SevenNet-l3i5 (machine-learned potential) run on PdNi3Fe2 in P4/mmm, No. 123 finished: Hill-averaged shear modulus GH = 67.73 GPa, VRH Young's modulus = 182.5 GPa, C11 = 299.8 GPa, C12 = 86.48 GPa, C13 = 190.1 GPa, C33 = 321.1 GPa
PET-OMat-S (machine-learned potential) run on Ag3CaSi2 in P6/mmm, No. 191 finished: Hill-averaged shear modulus GH = 23.98 GPa, VRH Young's modulus = 64.95 GPa, C11 = 107.8 GPa, C12 = 59.77 GPa, C13 = 45.09 GPa, C33 = 157.1 GPa
DFT-PBEsol run on Ca2ZrMnO6 in Fm-3m (remark: not the ground state) finished: Hill-averaged shear modulus GH = 50.23 GPa, VRH Young's modulus = 138.1 GPa, C11 = 375.0 GPa, C12 = 88.62 GPa, C44 = 20.35 GPa, maximum spin magnetic moment on a single atom = 2.438 μ_B
PET-MAD-S 1.6 (machine-learned potential) run on CuSn2As3 in Cc finished: Hill-averaged shear modulus GH = 26.66 GPa, VRH Young's modulus = 69.48 GPa, VRH Poisson's ratio = 0.303, aggregate compressional wave velocity VP = 4.079 km/s, polycrystalline transverse sound velocity = 2.168 km/s, Debye characteristic temperature from elastic data = 244.5 K
PET-OMat-S (machine-learned potential) run on GeHfO3 in P21/m, No. 11 finished: Hill-averaged shear modulus GH = 44.32 GPa, VRH Young's modulus = 111.9 GPa, VRH Poisson's ratio = 0.262, aggregate compressional wave velocity VP = 4.369 km/s, polycrystalline transverse sound velocity = 2.479 km/s, Debye characteristic temperature from elastic data = 342.3 K
MACE-MPA-0 (machine-learned potential) run on ZnLiZrSc in P4mm, No. 99 (remark: doubtful: it relaxed to a cell whose proportions differ from the given one's by over 8%) finished: Hill-averaged shear modulus GH = 31.63 GPa, VRH Young's modulus = 80.25 GPa, C11 = 74.97 GPa, C12 = 46.95 GPa, C13 = 46.89 GPa, C33 = 90.85 GPa
PET-OMat-S+D3(BJ) (machine-learned potential) run on Y3H3I2ClBr3 in Cm, No. 8 finished: Hill-averaged shear modulus GH = 19.92 GPa, VRH Young's modulus = 48.59 GPa, VRH Poisson's ratio = 0.219
PET-OMat-S+D3(BJ) (machine-learned potential) run on Zn7Se5Te2 in R3m, No. 160 finished: Hill-averaged shear modulus GH = 24.98 GPa, VRH Young's modulus = 65.39 GPa, C11 = 97.26 GPa, C12 = 39.70 GPa, C13 = 33.55 GPa, C33 = 105.2 GPa
Stillinger-Weber (force field) run on Zn2HgCdSe4 in P-42m, No. 111 finished: Hill-averaged shear modulus GH = 25.67 GPa, VRH Young's modulus = 67.22 GPa, C11 = 88.67 GPa, C12 = 49.58 GPa, C13 = 42.61 GPa, C33 = 83.22 GPa
PET-MAD-S 1.6 (machine-learned potential) run on Pb3Ge2Si in Imm2 finished: Hill-averaged shear modulus GH = 21.14 GPa, VRH Young's modulus = 54.87 GPa, VRH Poisson's ratio = 0.297, aggregate compressional wave velocity VP = 3.224 km/s, polycrystalline transverse sound velocity = 1.731 km/s, Debye characteristic temperature from elastic data = 182.8 K
PET-OMat-S (machine-learned potential) run on GaNi2IrB in P4/mmm, No. 123 finished: Hill-averaged shear modulus GH = 50.47 GPa, VRH Young's modulus = 139.3 GPa, C11 = 336.6 GPa, C12 = 115.5 GPa, C13 = 101.2 GPa, C33 = 447.6 GPa
MACE-MPA-0 (machine-learned potential) run on NbTiHf2N4 in P2/m, No. 10 finished: Hill-averaged shear modulus GH = 119.9 GPa, VRH Young's modulus = 313.3 GPa, VRH Poisson's ratio = 0.307, aggregate compressional wave velocity VP = 6.423 km/s, polycrystalline transverse sound velocity = 3.390 km/s, Debye characteristic temperature from elastic data = 507.0 K